compound & space group & system & theory & remark & result \\
\hline
antipolar o-phase (Pbca) of ZrO$_{2}$ in which N replaces 3.12% of the host anions and charge-balancing vacancies take up 1.56% of the O sublattice & - & clamped to the polar phase's (001) plane at -2% biaxial strain, in its own lowest orientation, Zr32O61N2 cell & r2SCAN+rVV10 & - & mean q$_{B}$(Zr) 2.67 e; mean q$_{B}$(O) -1.35 e; mean q$_{B}$(N) -1.68 e \\
reaction Ni(acac)2* → Ni(CH3C(O)CHC(CH2)O)(acac)* + H* on Ni/Si-terminated NiSi(111) precovered with 3.9 I per nm² & - & 1.54 nm² cell, acac: acetylacetonate & rev-vdW-DF2 & this method missed its lab check on clean surfaces' barriers & activation energy from the adsorbed reactant 1.54 eV; saddle-point energy with respect to the gaseous reactant -0.52 eV \\
AlN(10-10) with all outermost Al and N atoms singly capped by F and H respectively & - & etch step *NH + HCl(g) → Cl (on 1 Al) + *NH-H (HCl splitting its H-Cl bond), 0.93 nm² cell & HSE06-D3(BJ)//r2SCAN+rVV10 & - & calculated gap between the highest occupied and lowest unoccupied levels of the thin slab before reaction, including surface states 6.05 eV; slab HOMO energy vs. vacuum before the reaction step -9.18 eV; lowest unoccupied level of the slab relative to the vacuum level before reaction -3.14 eV; calculated electronic gap of the thin slab model at the TS geometry, counting surface states 6.04 eV \\
bare tetragonal SrTiO3(001), TiO2-ended & - & ordered monolayer of the carboxylic acid C19H38O2 (R-COOH → RCOO* + H*, R = octadecyl, H* on a surface anion), 3.3 molecules per nm², 1 per cell & rev-vdW-DF2 & this kind of calculation missed its lab check & coating thickness t (highest atom of the surface before coating to highest atom of the monolayer, H ignored) 15.8 Å \\
decomposition of HCOOH* into HCOO* and H* over Ru(0001) with MeCp preadsorbed at 1.9 × 10¹⁴ cm⁻² & - & 1.59 nm² cell & r2SCAN+rVV10//rev-vdW-DF2 & not checked against measurements & reaction energy for separately adsorbed reactants and products -1.57 eV \\
BN & No. 216 & Si-vacancy pair (Si$_\text{B}$–V$_\text{N}$), charge +1, spin 1/2, about Cs symmetry, nucleus: B with 3 N at 1.52 to 1.55 Å, with the most spin, mean of 2 alike & DFT-HSE06 & in a test radical the isotropic part was over 25% off the all-electron value & ¹¹B isotropic HFCC 119 MHz; ¹¹B anisotropic hyperfine constant b (A∥ = a + 2b) 20.8 MHz \\
ZnTe (F-43m) with I replacing 3.12% of the Te atoms (5.6×10²⁰ cm⁻³) & - & periodic array of neutral dopants, at the undoped r2SCAN+rVV10 lattice, no spin-orbit coupling & HSE06 on r2SCAN geometries & not checked against measurements; the sampled k-points may miss some valleys & ε$_{F}$ − ε$_{c}$ for the undoped host with a jellium background at matched electron concentration 0.612 eV \\
a 4-atom Re cluster on bare ZrN(100) & - & unreacted with the surface & r2SCAN+rVV10 & this method missed its lab check & E(heaped or upright) − E(flat-lying) 0.99 eV \\
hydrogenated amorphous silicon, with 10% H (modelled as H12Si108) & - & reaction Si-H + CH3OH → Si-OCH3 + H2 of one molecule with one Si-H bond, at one 1.49 Å bond picked for a low product, with the attacked Si bonded to 1 H and 3 Si, and the leaving H to 1 Si & r2SCAN+rVV10 & barely checked against measurements; a learned potential made the glass; some cells of the glass have a lower form; probably about 0.2 eV too low, to judge by coupled cluster on molecules & TS energy (relative to the isolated molecule and bare glass) 1.17 eV \\
zinc-blende SZn & - & Ti-vacancy pair (Ti$_\text{Zn}$–V$_\text{Zn}$), in the lowest form on its migration path & DFT-r2SCAN & a rival form or path lies close; not checked against measurements & lowest eigenvalue of the elastic dipole tensor in charge state 0 (positive for lattice expansion) -0.8 eV; P$_{2}$ (q = 0), elastic dipole tensor eigenvalue with P$_{1}$ ≤ P$_{2}$ ≤ P$_{3}$ (positive for expansion) -0.7 eV; largest eigenvalue of the defect force-dipole tensor at charge 0 (positive when the defect expands the lattice) -0.4 eV \\
reaction SiH2I2* → SiH2I* + I* on Si-terminated tetragonal MoSi2(112) precovered with 3.6 (Cp) per nm² & - & 1.65 nm² cell & r2SCAN+rVV10//rev-vdW-DF2 & not checked against measurements; the layer rearranges into a higher form than its reference, and a lower one may exist; the search may have missed a lower arrangement of the layer & reaction energy for separately adsorbed reactants and products 0.01 eV \\
clean Si(111)-(2×2) adatom surface & - & band of the Si-H stretch of SiH bonded to three Si (one mode per cell) at the reacting site after the step SiH2Cl2(g) → SiHCl2* + H* (at an adatom and the nearest rest atom (bare Si and bare Si)), 1.5 nm² cell & r2SCAN+rVV10 & not checked against measurements; the product may have lower forms & infrared band strength per cell for out-of-plane polarisation 5.3 km/mol \\
In-Ga-O in the amorphous phase (In:Ga at. ratio 1:5) & - & Ga atom (bonded to 6 O; 2.66 Å from the defect) at interstitial H (charge -1; as a hydroxyl; nearest metals Ga at 2.4 Å, Ga at 2.7 Å, In at 2.7 Å, Ga at 2.8 Å and In at 3.2 Å) & DFT-r2SCAN & not checked against measurements; a learned potential made the glass; it may ionize in a larger cell; metals trap two of the electrons, and in HSE06 such forms are almost never as stable as charge +1; without the cell's charged background, about 0.2 eV higher per unit of positive charge; with the core hole its sign may differ & initial-state Ga 1s binding energy relative to the average for gallium in the defect-free film -0.25 eV; initial-state contribution to the Ga 1s binding energy shift, referenced to the same atom with no defect present 0.02 eV \\
ligand-exchange equilibrium [WO$_{2}$(C$_{2}$H$_{3}$O$_{2}$)(OH)$_{2}$(H$_{2}$O)]⁻ + C$_{2}$H$_{4}$O$_{2}$ ⇌ [WO$_{2}$(C$_{2}$H$_{3}$O$_{2}$)$_{2}$(OH)(H$_{2}$O)]⁻ + H$_{2}$O in water & - & ligand, in any protonation state: acetate & ωB97M-V/SMD//B3LYP-D4 with 12 explicit outer waters plus a DLPNO-CCSD(T) correction found without them & not checked against measurements, and ωB97M-V/SMD's mean absolute error on binding constants is 2.5 log units & common logarithm of the reaction equilibrium constant at 25 °C 2.0 \\
wurtzite OZn & - & Cu-N pair (Cu$_\text{Zn}$–N$_\text{O}$), charge +3, spin 1/2, about Cs symmetry, nucleus: O with 1 Cu at 1.81 Å and 3 Zn at 1.96 to 2.02 Å, 2.84 Å from the atom with the most spin, mean of 2 alike & PBEsol on HSE06 geometries & may be spin-contaminated & a$_{iso}$(¹⁷O) -6.63 MHz; A$_{dip}$(¹⁷O) (A∥ = A$_{iso}$ + 2A_dip) 1.42 MHz; nuclear quadrupole coupling constant of ¹⁷O -1.93 MHz; Voronoi spin population of the atom -0.008 electrons \\
HfO$_{2}$ & - & knocked-on oxygen atom, monoclinic baddeleyite structure, axes a < b < c, β = 99°, bonded to 3 Hf, 192-atom cell at 0 K, kicked along [-0.48 0.21 1], 46° from pointing at a bonded neighbour, on a line that passes 1.1 Å from the O atom 2.5 Å ahead, one trajectory after a recoil of 88.7 eV & r2SCAN molecular dynamics & the pseudopotentials are a few % off in the closest collision & ΔE$_{pot}$ at 313.81 fs (relative to the pristine crystal) 30.70 eV; ΔE$_{pot}$ at 469.51 fs (relative to the pristine crystal) 25.91 eV; ΔE$_{pot}$ at 702 fs (relative to the pristine crystal) 16.78 eV \\
beta-Ga$_{2}$O$_{3}$ & No. 12 & In-Si pair (In$_\text{Ga}$–Si$_\text{Ga}$), charge +1, at a 6-fold site of Ga and a 4-fold site of Ga, C1 symmetry & PBEsol at r2SCAN's lattice & - & average distance between the defect Si atom and 4 neighboring O atoms 1.657 Å \\
Si-Ge bond-breaking step in wet etching of SiGe (modeled by the Si(GeH$_{3}$)(OH)$_{2}$-GeH$_{3}$ cluster) by liquid water & - & 6 further explicit waters, in pure water, associative path & ωB97M-V/C-PCM//B3LYP-D4 & this method missed its lab check & Gibbs free energy of the reactant complex relative to the separated reactants at 25 °C 11.4 kJ/mol; G(TS1) − G(separated reactants) for Si–O formation at 25 °C 57.0 kJ/mol; free-energy difference at 25 °C (first intermediate, an adduct, minus separated reactants) 52.0 kJ/mol; ΔG‡ of the second TS (Si–Ge scission with H transfer, 25 °C) measured from the separated reactants 78.6 kJ/mol; G(INT2) − G(separated reactants) at 25 °C (bond broken, new group on the center) 49.9 kJ/mol; G(product complex) − G(separated reactants) at 25 °C -85.7 kJ/mol \\
clean Ir(111) surface & - & surface Ir atom (bonded to 9 Ir, and to N and Ti of the adsorbate; 0.2 Å above the adsorbate-free surface's top heavy atom) beside the adsorbed product of the step Ti(NMe2)3* → Ti(NMe2)2* + NMe2* (earlier: Ti(NMe2)4 dissociates at its bond to NMe2), coverage 0.98 per nm² & r2SCAN on r2SCAN+rVV10 geometries & the product may have lower forms & Ir Bader charge (ground state) 0.04 e; Bader charge on Ir in the core-hole state, including the charge of the hole -0.11 e \\
2H-MoS2 & P63/mmc & N on S's site next to Ti on Mo's site, 2H polytype, at the measured lattice, charge -1, Cs symmetry, local vibrational mode: the 3rd highest of 5 & DFT-r2SCAN & - & harmonic wavenumber 522 cm⁻¹; ν̃_harm (¹⁴N → ¹⁵N at the defect's N) 506 cm⁻¹ \\
GaInO$_{4}$Zn & No. 10 & Ga-site Tc, Ga and Zn ordered in rows, charge +1, spin 3/2, about Cs symmetry, nucleus: In with 6 O at 2.15 to 2.32 Å, 3.72 Å from the atom with the most spin & r2SCAN on HSE06 geometries & the isotropic part lacks core polarization & indium-115 isotropic HFC constant 17.4 MHz; ¹¹⁵In dipolar hyperfine coupling T (A∥ = A$_{iso}$ + 2T) 1.28 MHz \\
Si$_{2}$Ti & No. 63 & vacancy-mediated Ru diffusion, on Ti's site, paired with a vacancy of Ti, axes a < c < b & PBEsol on r2SCAN geometries & not checked against measurements & vacancy–solute binding energy, positive for attraction 0.13 eV \\
ZrO$_{2}$:Lu (Pca2₁, 6.25% cation-site substitution, 1.56% of O sites vacant for charge balance) & - & (111) film at +2% biaxial strain, one quasi-random Zr30Lu2O63 cell, uniform polarization reversal with the polar and spacer layers swapping roles & DFT (LDA) & not checked against measurements & ferroelectric switching energy barrier 16.6 meV per formula unit; energy difference between the reversed and initial states at fixed dopant positions 9.3 meV per formula unit; c-axis spontaneous polarization, half the polarization change on switching 44.6 μC/cm² \\
the reaction Al(CH3CH(CH2)CH3)(Me-amd)* → Al(CH3CH(CH2)CH3)* + Me-amd* on Al/Cu-terminated η2-CuAl(001) (axes b < c < a) & - & Me-amd: N,N'-dimethylacetamidinate & RPBE//rev-vdW-DF2 & a much lower path may exist & activation energy from the adsorbed reactant 0.83 eV \\